Computed values

| compound | space group | case | theory | electron band mass [m_0] |
|---|---|---|---|---|
| TiGeSiO6 | P2, no. 3 | -1% biaxial strain in the (001) plane | GGA-PBEsol | 2.83 |